Computed values

[HSE06 on r2SCAN geometries] amorphous InGaO_x (In/Ga = 3/1), In atom (bonded to 5 O; 2.55 Å from the defect) at interstitial H (charge +1; as a hydroxyl; nearest metals In at 2.4 Å, In at 2.6 Å, In at 2.6 Å, In at 2.8 Å and In at 2.9 Å) (remark: such values missed their lab check, which had only other elements; a learned potential made the glass): quadrupole coupling C_Q of ¹¹⁵In = -206 MHz
[PBE0-D3(BJ)/SMD//B3LYP-D4] H₃PO₄-assisted hydrolysis of the Si–N bond of Si(NH₂)₂-NH in the Si(NH₂)₂NH(SiH₂NH) ring (a silicon nitride cluster model) in aqueous solution, 3 further explicit waters, etchant at 1 mol/L, associative path (remark: this method missed its lab check): Gibbs energy of the fourth intermediate relative to the separated reactants (adduct, 25 °C) = -81.6 kJ/mol, Gibbs energy of the sixth intermediate relative to the separated reactants (adduct, 25 °C) = -90.7 kJ/mol, Gibbs energy of the sixth transition state relative to the separated reactants (Si-N breaks, 25 °C) = -86.1 kJ/mol
[PBEsol] platinum (Pt) (Fm3̄m), isolated 0.68 nm thick (111) slab, 3 atomic layers, with 7.5 N atoms/nm² adsorbed in an ordered layer on the top face (remark: the adsorbed layer is unstable against desorbing as molecules): density of states at the Fermi level (per atom of the conductor) = 1.34 states/(eV atom)
[B3LYP-D4/C-PCM with no outer waters] aqueous species Y(C₂H₄NO₂)₂(H₂O)₄⁺, dodecahedral, singlet, ligand bound by 2 amine N and 2 carboxyl O; ligand, in any protonation state: glycinate: highest harmonic wavenumber = 3841 cm-1
[r2SCAN+rVV10] Si(100)-(2×1) slab with one NH₂ at the same end of every dimer in a row and one H at the opposite end, surface Si atom (bonded to 3 Si, and to Ru of the adsorbate; 3.2 Å below the adsorbate-free surface's top heavy atom) beside reacted RuO4 (split into ORu (on Si) and 3 × O (on Si)), coverage 0.85 per nm² (remark: other products may be lower): shortest bond length Si-Si = 2.25 Å, longest bond length Si-Si = 2.33 Å, bond length Si-Ru (to the adsorbate) = 2.35 Å
[rev-vdW-DF2] the reaction HCOOH* → HCO* + OH* on Mo(110) precovered with 2.3 (EtCp) per nm², 1.75 nm² cell (remark: this method missed its lab check on clean surfaces' barriers): activation barrier from the adsorbed reactant = 0.36 eV, reverse activation barrier from the separately adsorbed products = 1.65 eV
[RPBE on r2SCAN geometries] Si0.5Ge0.5(100)-(2×1), with one H on each dimer atom, then modified (H replaced by F: 4.9 per nm²), recoil ejection of Ge from the surface, kick along the outward normal to the Ge atom, which has 2 Ge-Si and 1 Ge-Ge bonds to the surface and lies 2.62 Å below the highest atom, 1.22 nm² cell at 0 K (remark: not checked against measurements): frozen-atom removal energy (to take neutral Ge far away with every atom frozen) = 4.99 eV
[r2SCAN] interstitial H in amorphous In-Ti oxide (In:Ti = 5:1), charge -1, with H bonded to In at 1.86 Å, In at 2.11 Å, and 2.55 Å from the nearest O (remark: a learned potential made the glass; this method's wavenumbers just missed their lab check): highest harmonic wavenumber of H = 1375 cm-1, Bader charge of H = -0.46 e
[HSE06 on r2SCAN geometries] amorphous In-Ga-Zn-O (In:Ga:Zn = 1:3:2), O atom (bonded to 1 In and 2 Zn at 1.89 to 2.04 Å), defect-free, quenched sample 8 (remark: such values missed their lab check; a learned potential made the glass): quadrupole coupling C_Q of ¹⁷O = 5.76 MHz
[HSE06] monoclinic hafnium(IV) oxide, complex formed by sulfur at the oxygen position and lutetium at the hafnium position, charge 0, spin 1/2, on the O site with 3 Hf at a mean 2.08 Å, about C1 symmetry, nucleus: Hf with 6 O at 2.07 to 2.19 Å and 1 S at 2.46 Å, 2.46 Å from the atom with the most spin (remark: this charge is never the stable one; the isotropic part lacks core polarization): isotropic ¹⁷⁷Hf hyperfine coupling a = -13.7 MHz, axial ¹⁷⁷Hf hyperfine coupling b (A∥ = a + 2b) = -0.72 MHz
[RPBE + a Boltzmann size-effect model] alpha-molybdenum monoboride, averaged over orientations, single crystal with fully diffuse surfaces (remark: not checked against measurements; its bulk resistivity comes from a calculation that missed its lab check): square-wire resistivity at 295 K (5 nm wide) = 36.1 μΩ cm, square-wire resistivity at 295 K (10 nm wide) = 25.2 μΩ cm, square-wire resistivity at 295 K (20 nm wide) = 19.7 μΩ cm, square-wire resistivity at 295 K (50 nm wide) = 16.6 μΩ cm
[PBEsol on HSE06 geometries] corundum (aluminum(III) oxide), complex formed by a hydrogen interstitial and zinc at the aluminum position, charge -1, spin 1/2, about C3 symmetry, nucleus: Al with 6 O at 1.88 to 1.97 Å and 1 H at 1.95 Å, 1.95 Å from the atom with the most spin (remark: this charge is never the stable one): quadrupole coupling eQVzz/h of ²⁷Al = 0.74 MHz, net spin on the atom (in its Voronoi cell) = 0.006 electrons